Crystal & Symmetry & Functional & Result \\
\hline
AuAgCs₄PAs & Cm & r²SCAN & mean separation ⟨d⟩ between silver and its 2 closest neighbors 2.490 angstrom; mean separation ⟨d⟩ between gold and its 2 closest neighbors 2.458 angstrom \\
Cu5AgO2 & Cm & r²SCAN & mean separation ⟨d⟩ between silver and its 2 closest neighbors 2.629 angstrom; mean separation ⟨d⟩ between copper and its 2 closest neighbors 2.041 angstrom \\
AuAg₂Na₃C₆ & C2/m & r²SCAN & mean separation ⟨d⟩ between silver and its 2 closest neighbors 2.036 angstrom; mean separation ⟨d⟩ between gold and its 2 closest neighbors 1.984 angstrom \\